ScSbSe₃ in Immm
functional: MACE-MPA-0 (machine-learned potential)
remark: doubtful: it relaxed to a cell whose proportions differ from the given one's by over 8%
formation enthalpy: -0.69 eV/atom

monoclinic Nb₆C₅ in C2/m
functional: PBE
formation enthalpy: -0.66 eV/atom

L12 TiPt₃
functional: SevenNet-l3i5 (machine-learned potential)
formation enthalpy: -0.87 eV/atom

WReS₄ in P6̄m2
functional: rev-vdW-DF2
formation enthalpy: -0.67 eV/atom